Computed values

formula & case & theory & remark & energy (enthalpy) relative to AbBcA BaCcB stacking [meV per unit cell] & interlayer spacing between the facing atomic planes [Å] \\
\hline
bilayer of α-In2Se3 (fourfold side up) on α-In2Se3 (fourfold side down) in AbBcA AcBbA stacking & out-of-plane pressure of 0.5 GPa, stacking labeled bottom to top, anions in uppercase & rev-vdW-DF2 & not checked against measurements; a layer's own planes slip at some shifts, so it may keep its form only by symmetry; sensitive to the choice of valence shells & 147.45 & 3.663 \\